crystal; space group; functional; compression modulus [GPa]
Ba3Sn5; Cmcm; r2SCAN meta-GGA; 32
triclinic Y7InCr8Te8O48; P-1, #2; r2SCAN+U; 163
monoclinic HfTa3C4; P2/c, #13; r2SCAN meta-GGA; 316
rhombohedral Fe3Si2; R-3m, #166; r2SCAN meta-GGA; 157